When [WO₂Cl₂(OH)(H₂O)]⁻ in aqueous solution (distorted octahedral, singlet) is calculated with ωB97M-V/SMD//B3LYP-D4 with no outer waters, the W partial atomic charge (IAO) is 1.88 e, the average net charge per Cl ligand from IAO population analysis is -0.59 e, the intrinsic atomic orbital (IAO) charge of the hydroxo ligand is -0.43 e, the mean IAO partial charge per oxo oxygen is -0.69 e, the net charge on the water ligand from IAO population analysis is 0.11 e and the IAO charge on the most positive H is 0.432 e.
When HfO₂:Sn (37.5 cat%) in the monoclinic P21/c phase (stress-free, one quasi-random Hf20Sn12O64 cell) is calculated with r2SCAN+rVV10 (remark: the monoclinic phase is strongly distorted), the mass density is 8.918 g cm⁻³ and the effective polar optical phonon frequency is 284 1/cm.
We ran r²SCAN on an O atom (bonded to 1 In and 2 Ga; 3.56 Å from the defect) at an O vacancy holding one H (charge -1; as H on metal; the missing O was bonded to 2 Ga and 1 Zn; nearest metals Ga at 1.8 Å, Zn at 2.0 Å, Ga at 2.8 Å, Zn at 3.1 Å and Zn at 3.6 Å) in reduced-density amorphous InGaZnO₄ (ρ = 5.24 g cm⁻³) (remark: not checked against measurements; a learned potential made the glass; it may ionize in a larger cell; metals trap two of the electrons, and in HSE06 such forms are almost never as stable as charge +1; without the cell's charged background, about 0.2 eV higher per unit of positive charge; with the core hole its sign may differ) and found that its initial-state O 1s binding energy relative to the average for oxygen in the defect-free film is 0.38 eV and its initial-state O 1s core-level binding energy shift relative to the same atom in the defect-free structure is -0.10 eV.
When the gas-phase reaction HfCpCl3 + Si(OCH3)(OSiH3)3 → Hf(OSi(OSiH3)3)Cl3 + cyclo[CH(CH3)CHCHCHCH] (second reactant: a molecular model of a methoxy group; surface modeled: silica) is calculated with PBE0-D3(BJ)//ωB97X-D3(BJ) (remark: not checked against measurements; another of the model's groups binds in the highest saddle, which may lie too low), the enthalpy of activation at 298 K (singlet pathway, from separated reactants) is 232.7 kJ mol⁻¹.
When Cu at the Zr position (Cu_Zr) in monoclinic ZrO₂ (P2₁/c, No. 14) (charge +2, spin 3/2, about C1 symmetry, nucleus: O with 1 Cu at 1.84 Å and 2 Zr at 2.36 to 2.42 Å, with the most spin) is calculated with HSE06 (remark: a lower, rearranged state exists; the ground state is unsure), the p-projected spin magnetization within the atom's PAW sphere is 0.732 electrons.
We ran RPBE//rev-vdW-DF2 on Co(CO)₂(NO) adsorbed on the Al/Co termination of CoAl(110) (remark: the same calculation in rev-vdW-DF2 missed its lab check) and found that its E_form (ref. Co(s), CH₄(g), H₂O(g), NH₃(g), H₂(g)) is 4.97 eV.
When the reaction O-H* + MoO2Cl2 → O-MoO2Cl* + HCl (first ligand exchange) on hydroxylated bixbyite In₂O₃(111) surface with a bridging OH density of 3.4 nm⁻² (1.78 nm² cell) is calculated with RPBE//r2SCAN+rVV10 (remark: not checked against measurements), the energy of the separated products relative to the separated reactants is -0.28 eV, the reaction energy at the most stable site found, from separated reactants to separated products is -0.26 eV, the reaction energy excluding product desorption (separated reactants to adsorbed products) is -0.11 eV and the desorption energy of the volatile product is -0.18 eV.
We ran r²SCAN on an O atom (bonded to 3 In; 3.13 Å from the defect) at interstitial H (charge -1; as a hydroxyl; nearest metals Zn at 2.4 Å, Zn at 2.5 Å, In at 2.6 Å, Zn at 2.7 Å and In at 2.9 Å) in a-InZnO (In:Zn = 1:5) (remark: such values missed their lab check; a learned potential made the glass; it may ionize in a larger cell; metals trap two of the electrons, and in HSE06 such forms are almost never as stable as charge +1) and found that its ¹⁷O NMR quadrupolar coupling parameter C_Q is 3.78 MHz and its EFG asymmetry parameter η is 0.35.
We ran r2SCAN + Landauer transport on C at the Σ3 (110) twist grain boundary in bcc Mo (interstitial, 2.37 solute atoms per nm²) (remark: this method missed its lab check on pure metals' clean boundaries; may not be converged) and found that its solute-induced increase in specific grain boundary resistance is 0.111 fΩ m², its area-normalized resistance is 0.871 fΩ m², its 1 − T̄ (T̄ = mean electron transmission probability) is 50.2 % and its G/A (Landauer) is 0.5762 ×10¹⁵ S/m².
When butyl(dimethylamino)dimethylsilane adsorbed on a-Si₃N₄ slab terminated by NH₂ (4.3 nm⁻²) and NH (4.3 nm⁻²) (2.33 nm² cell, gas at 10 Pa) is calculated with transition-state theory on rev-vdW-DF2//r2SCAN+rVV10 (remark: not checked against measurements; one patch of a glass that a learned potential made; the slab has a lower form), the log10 of the equilibrium fractional coverage by the intact molecule at 250 °C, ignoring reactions is -8.8.
When the reaction AlMe3 → AlMe2* + Me* (dissociative adsorption) on bare α-Al2O3(0001) (1.37 nm² cell) is calculated with r2SCAN+rVV10 (remark: not checked against measurements), the reactant adsorption energy (negative if bound) is -4.04 eV and the reaction energy (from the separated reactants to the product, at the best site found) is -4.13 eV.
We ran ωB97M-V/SMD//B3LYP-D4 with no outer waters on [Co(OH)(H₂O)₅]+ in aqueous media (octahedral, quartet) and found that its Wiberg bond order of the Co–hydroxide bond is 0.35, its Co–Ow Wiberg bond index (min) is 0.13 and its Co–H₂O Wiberg bond order (highest value) is 0.14.